formula  space group  system  functional  result
monoclinic TiGeSi(001)  No. 15  slab thickness = 8.6 Å  DFT (PBEsol)  average nearest-neighbour interatomic distance 2.538 Å; z_max − z_min of the slab's atomic positions 6.840 Å; shortest nearest-neighbor distance 2.456 Å
Hg2SeTe  P3m1  (11-20) surface, 4.4 Å film  DFT (LDA)  average nearest-neighbour interatomic distance 2.580 Å; z_max − z_min of the slab's atomic positions 2.939 Å; shortest nearest-neighbor distance 2.532 Å
cubic ZnLi₂Ge(110)  No. 216  slab thickness = 6.5 Å  DFT (PBEsol)  average nearest-neighbour interatomic distance 2.570 Å; z_max − z_min of the slab's atomic positions 5.286 Å; shortest nearest-neighbor distance 2.483 Å
orthorhombic PtIrGeSi(010)  No. 26  slab thickness = 12.2 Å  DFT (PBEsol)  average nearest-neighbour interatomic distance 2.411 Å; z_max − z_min of the slab's atomic positions 10.88 Å; shortest nearest-neighbor distance 2.307 Å
tetragonal InYN₂(110)  No. 123  slab thickness = 7.2 Å  DFT (PBEsol)  average nearest-neighbour interatomic distance 2.320 Å; z_max − z_min of the slab's atomic positions 4.758 Å; shortest nearest-neighbor distance 2.277 Å
orthorhombic PtZrSi₂(010)  No. 26  slab thickness = 6.9 Å  DFT (PBEsol)  average nearest-neighbour interatomic distance 2.506 Å; z_max − z_min of the slab's atomic positions 5.886 Å; shortest nearest-neighbor distance 2.467 Å
tetragonal CeO₂(001)  No. 141  slab thickness = 5.9 Å  DFT (PBE)  average nearest-neighbour interatomic distance 2.224 Å; z_max − z_min of the slab's atomic positions 3.851 Å; shortest nearest-neighbor distance 2.214 Å
monoclinic Ge₂BiSbTe₅(010)  No. 8  slab thickness = 6.1 Å  DFT (PBEsol)  average nearest-neighbour interatomic distance 2.760 Å; z_max − z_min of the slab's atomic positions 3.649 Å; shortest nearest-neighbor distance 2.698 Å
BiSbTe3  C2/m  sheet, 2 layers  PBE+D3(BJ)  average nearest-neighbour interatomic distance 3.028 Å; vertical height h between the lowest and highest atoms 17.56 Å; mean spacing of neighbouring layers 10.10 Å
tetragonal MnYSi(100)  No. 129  slab thickness = 3.9 Å  DFT (PBEsol)  average nearest-neighbour interatomic distance 2.502 Å; z_max − z_min of the slab's atomic positions 2.037 Å; shortest nearest-neighbor distance 2.364 Å
scheelite-type ZrGeO₄(001)  -  slab thickness = 13.2 Å  DFT (PBEsol)  average nearest-neighbour interatomic distance 1.836 Å; z_max − z_min of the slab's atomic positions 12.33 Å; shortest nearest-neighbor distance 1.780 Å
hexagonal Na3Sb  P63/mmc  (0001) surface, 14.3 Å film  DFT (r2SCAN)  average nearest-neighbour interatomic distance 3.093 Å; z_max − z_min of the slab's atomic positions 12.40 Å; shortest nearest-neighbor distance 3.068 Å